[DFT-r2SCAN] Mn14CoGe (Pm-3m): volume = 14.4 Å3/atom
[DFT-r2SCAN] HfZr4C4 (No. 5), no spin: volume = 14.4 Å3/atom